First-principles data

formula	space group	system	functional	remark	result
Cd2Zn2Se3Te	Pm	+2.25% shear strain between [001] and [010]	r2SCAN	without LO-TO splitting	top zone-centre optical mode 206 cm-1
K2PdClBr3	Amm2	-	HSE06	-	mean atomic volume 34 Å3/atom
tetragonal BaSrSn2N4	I-4	+1% strain along the [110] axis, no transverse cell relaxation	HSE06	-	theoretical bandgap energy 2.2 eV
cubic BaSrAgBi	F-43m	-	WC	-	mean atomic volume 33 Å3/atom